According to transition-state theory on r2SCAN+rVV10, the reaction [C2H3O2]* + Mo(C6H6)2 → [C2H3O2]Mo(C6H6)* + C6H6 at a full inhibitor layer of acetic acid (bound by AcOH + OH* → C2H3O2* + H2O; 3.4 per nm²) on amorphous SiO<sub>2</sub> with 4.1 OH/nm² (surface cell area 1.45 nm², p = 10 Pa) (remark: not checked against measurements; a structure isn't fully relaxed; from a constrained structure, not a true saddle; one patch of a glass that a learned potential made; the slab has a lower form; with estimated vibrations) has a log10 of the net rate per site in s⁻¹ at 150 °C, ignoring competing reactions of -16.9, a log10 of the net rate per site in s⁻¹ at 250 °C, ignoring competing reactions of -13.8 and a log10 of the net rate per site in s⁻¹ at 350 °C, ignoring competing reactions of -11.6. According to transition-state theory on r2SCAN+rVV10, the reaction Ru(tmm)(CO)3 → Ru(CO)3* + tmm* (Ru(tmm)(CO)3 = tricarbonyl(trimethylenemethane)ruthenium) at a full inhibitor layer of butanethiol (bound by BuSH → C4H9S* + ½ H2; 6.1 per nm²) on bare Cu(111) slab (surface cell area 1.48 nm², p = 10 Pa) (remark: not checked against measurements; a surface atom is drawn up, over an unknown barrier; from a constrained structure, not a true saddle; its electronic state is in doubt; the final products' energy is unknown; with estimated vibrations) has a log10 of the net rate per site in s⁻¹ at 150 °C, ignoring competing reactions of -56.0, a log10 of the net rate per site in s⁻¹ at 250 °C, ignoring competing reactions of -45.3 and a log10 of the net rate per site in s⁻¹ at 350 °C, ignoring competing reactions of -38.1. According to transition-state theory on r2SCAN+rVV10, the reaction NH2* + AcOH → OAc* + NH3 (AcOH = acetic acid) on (3 NH<sub>2</sub> + 1 NH<sub>3</sub>) per 4 top Al atoms on AlN(0001) (surface cell area 1.00 nm², p = 10 Pa) (remark: this method missed its lab check on sticking probabilities; a lower path may exist; the polar slab has an unscreened field; with estimated vibrations) has a log10 of the net rate per site in s⁻¹ at 150 °C, ignoring competing reactions of -26.3, a log10 of the net rate per site in s⁻¹ at 250 °C, ignoring competing reactions of -21.3, a log10 of the net rate per site in s⁻¹ at 350 °C, ignoring competing reactions of -17.9 and a log10 of the net rate per site in s⁻¹ at 450 °C, ignoring competing reactions of -15.4. At the transition-state theory on HSE06-D3(BJ)//r2SCAN+rVV10 level, the reaction O-H* + Mo(MeCp)(CO)2(NO) → O-Mo(CO)2(NO)* + MeCpH (Mo(MeCp)(CO)2(NO) = dicarbonyl(methylcyclopentadienyl)(nitrosyl)molybdenum) at a full inhibitor layer of acetic acid (bound by AcOH + OH* → C2H3O2* + H2O; 5.4 per nm²), less one molecule per cell, on amorphous Al<sub>2</sub>O<sub>3</sub> with 7.2 OH/nm² (surface cell area 1.11 nm², p = 10 Pa) (remark: not checked against measurements; a higher saddle may lie on the way; an unconfirmed saddle; one patch of a glass that a learned potential made; the reference layer relaxed to a lower form; the slab has a lower form; with estimated vibrations) shows a log10 of the net rate per site in s⁻¹ at 150 °C, ignoring competing reactions of -27.5, a log10 of the net rate per site in s⁻¹ at 250 °C, ignoring competing reactions of -22.7 and a log10 of the net rate per site in s⁻¹ at 350 °C, ignoring competing reactions of -19.4.